Simulation summary

Q: What does r²SCAN give for an O atom (bonded to 2 Ga and 2 Zn; 3.72 Å from the defect) at an O vacancy (charge +2; the missing O was bonded to 1 In, 1 Ga and 1 Zn; nearest metals Ga at 2.3 Å, In at 2.5 Å, Zn at 2.7 Å, Ga at 2.7 Å and Ga at 3.2 Å) in InGaZnO4 in the amorphous state (remark: not checked against measurements; a learned potential made the glass; without the cell's charged background, about 0.2 eV higher per unit of positive charge; with the core hole its sign may differ)?
A: The O 1s binding energy shift without final-state effects, relative to the O average in the defect-free film is -0.20 eV and the defect-induced initial-state shift in the O 1s binding energy of the same atom is -0.04 eV.

Task: estimate the DFT-LDA result for Ge-doped wurtzite GaN with Ge on 6.25% of cation sites and charge-compensating vacancies on 2.08% of cation sites (zero pressure, one Ga44Ge3N48 SQS, single-domain state) (remark: the same calculation in r2SCAN+rVV10 missed its lab check).
Answer: d33 piezoelectric coefficient 2.9 pm/V, d31 piezoelectric coefficient -1.5 pm/V, d15 piezoelectric coefficient -3.5 pm/V and clamped-film piezoelectric coefficient d33,f along c 2.14 pm/V

Task: estimate the r²SCAN + T-matrix result for a Ta atom occupying a C lattice site in 3C-SiC [F-43m, No. 216] (charge state +1, Ta relaxed off-center) (remark: not checked against measurements; the defect's scattering is probably a little low; a weak resonance can come from the cell's size).
Answer: resonance frequency for phonon scattering 3.5 THz

Q: What does HSE give for a Ge atom occupying a Zr lattice site in m-ZrO2?
A: The lowest thermodynamically stable charge state is -2 e.